Calculated properties

When LaNiRuGe2 (F222) is calculated with SevenNet-0 (machine-learned potential), the c44 is 31.70 GPa, the Hill-averaged Poisson ratio is 0.366, the longitudinal wave speed cL in a polycrystal is 4.322 km/s, the S-wave velocity of the polycrystalline material is 1.988 km/s and the Debye temperature (elastic) is 252.2 K.

When a neutral vacancy on the Sc sublattice (V_Sc) (site 3 of 3) in yttrium scandium nitride (YScN2) (C2) (36-atom cell) is calculated with EV93 (remark: doubtful: the moment doesn't fit the electron count, so bands are partly filled on this k-mesh), the calculated maximum gap around the Fermi energy is 0.625 eV and the calculated electronic gap between occupied and empty levels is 0.000 eV.

We ran r2SCAN meta-GGA on Cu2ZnGeTe4 (I-4) and found that its lattice constant a is 6.023 angstrom and its unit-cell parameter c is 11.99 angstrom.

We ran r²SCAN+SOC on Sc substituting for Ta in Ta2VRh (P42/mmc) (1 in 16) and found that its electronic density of states near the Fermi level (within about 0.4 eV) is 0.756 states/eV per atom.

We ran GGA-PBEsol on the (11-20) surface plane of rubidium tin indium chloride (RbSnInCl6) (P312) (14.1 Å film) and found that its surface energy γ is 0.10 J m⁻².

When the (100) surface plane of mercury zinc sulfide (HgZn2S3) (Imm2) (3.9 Å film) is calculated with r2SCAN meta-GGA, the ionization energy is 6.14 eV.

When neutral interstitial H (H_i) in hafnium gallium nitride (Hf3GaN) (Cmcm) (30-atom cell, from the pure elements) is calculated with r2SCAN meta-GGA, the E_f is -0.56 eV.

When As substituting for Si (10-fold site) in Co2AuSi4 (R-3m) (1 in 16) is calculated with DFT-LDA, the electronic density of states near the Fermi level (within about 0.4 eV) is 0.380 states/eV per atom.

We ran MS1 on the (100) surface plane of yttrium rhodium arsenide (YRh2As2) (P4/nmm) (8.3 Å film) and found that its WF is 4.10 eV.

We ran DD-RSH-CAM on Ag2TlAlS4 (I-4) and found that its calculated electronic gap between occupied and empty levels is 1.708 eV.

We ran TPSSh on barium tin oxide (Ba4Sn3O10) (I4/mmm) and found that its calculated maximum gap around the Fermi energy is 2.631 eV and its calculated electronic gap between occupied and empty levels is 2.631 eV.

We ran HSE06 hybrid DFT on Ta3Cr (P4/mmm) and found that its cell volume per atom is 16.5 Å³/atom.

When a neutral Ge vacancy in Ti3TaGe2Si6 (C222) (24-atom cell, from the pure elements) is calculated with HSE06 hybrid DFT (remark: doubtful: it includes the strain energy of another functional's geometry), the E_f is 2.26 eV.

We ran r2SCAN meta-GGA on the (100) surface plane of yttrium nickel germanide (YNiGe2) (Cmcm) (8.1 Å film) and found that its WF is 4.06 eV.

When substitutional In on the Si site (In_Si) (site 1 of 3) in zirconium cobalt silicide (Zr2Co12Si7) (P-6) (1 in 14) is calculated with r²SCAN+rVV10 (remark: doubtful: the moment doesn't fit the electron count, so bands are partly filled on this k-mesh), the net spin magnetisation per cell is 8.296 Bohr magnetons and the maximum site-projected spin moment is 1.183 Bohr magnetons.

When the Ca-Pt-Al compound CaPtAl (P4/nmm) is calculated with TM, the electronic density of states near the Fermi level (within about 0.4 eV) is 0.506 states/eV per atom.

We ran rVV10 on a sheet of VPtS4 (C2/m) (2 layers) and found that its calculated band-gap energy is 0.00 eV.

We ran GGA-PBEsol on HfZr4Ag (P4/mmm) and found that its c33 is 141.7 GPa, its c44 is 57.30 GPa, its Hill-averaged Poisson ratio is 0.338, its longitudinal wave speed cL in a polycrystal is 4.266 km/s, its S-wave velocity of the polycrystalline material is 2.109 km/s and its Debye temperature (elastic) is 254.9 K.

We ran optB88-vdW on a neutral Al vacancy (site 2 of 4) in Ga4Al4N7P (Cm) (32-atom cell) (remark: doubtful: a label or description may not fit the structure that was computed) and found that its net spin magnetisation per cell is 0.375 Bohr magnetons and its maximum site-projected spin moment is 0.230 Bohr magnetons.

We ran v2-sregTM on the Ti-Nb-Al compound Ti2NbAl3 (P-3m1) and found that its calculated band-gap energy is 0.00 eV.

When the (010) surface of NiWO4 (P21/c) (4.7 Å film) is calculated with GGA-PBEsol, the surface energy γ is 0.64 J m⁻².

We ran HISS on a neutral Si-on-Pd antisite (11-fold site) in YPd5Si (P4/mmm) (28-atom cell) and found that its electronic density of states near the Fermi level (within about 0.4 eV) is 0.227 states/eV per atom.

When TlO3Br (R3m) is calculated with rVV10, the directional harmonic mean hole mass ⟨1/mh*⟩⁻¹ is 1.317 m₀.

We ran rVV10 on neutral interstitial Li (Li_i) in ordered Sn0.8Ge0.2Se2 (P-3m1) (45-atom cell) and found that its electronic density of states near the Fermi level (within about 0.4 eV) is 0.284 states/eV per atom.

We ran r2SCAN meta-GGA on the (100) surface of IrAsTe (Pmn21) (13.8 Å film) and found that its calculated band-gap energy is 0.00 eV.

When a neutral Ru-on-Hf antisite defect (Ru_Hf) (14-fold site) in Hf-Ru-In compound Hf6RuIn2 (P-62m) (27-atom cell) is calculated with GGA-PBEsol, the electronic density of states near the Fermi level (within about 0.4 eV) is 0.858 states/eV per atom.

When Zn substituting for In (site 4 of 4) in In6P5As (Pmm2) (1 in 12) is calculated with r2SCAN meta-GGA, the ΔE_sub is 0.79 eV.

When ScPSe (P4/nmm) is calculated with DFT-LDA, the calculated electronic gap between occupied and empty levels is 0.000 eV.

When a (11-20) thin film of Ni-Au-In compound NiAuIn2 (about 8 Å thick, with Ag for the outermost In) is calculated with GGA-PBEsol, the WF is 4.62 eV.

We ran MN15-L on the Ag-Cu-Zn compound AgCu2Zn3 (P4/mmm) and found that its electronic density of states near the Fermi level (within about 0.4 eV) is 0.218 states/eV per atom.

When Zn substituting for Pt in ScRh2PtB (P2/m) (1 in 6) is calculated with DFT-LDA, the electronic density of states near the Fermi level (within about 0.4 eV) is 0.255 states/eV per atom.

When a neutral vacancy on the Cl sublattice (v_Cl) in cesium chromium vanadium chloride (CsCrVCl6) (P312) (27-atom cell, from the pure elements) is calculated with HSE06 hybrid DFT (remark: doubtful: it includes the strain energy of another functional's geometry), the E_f is 2.24 eV.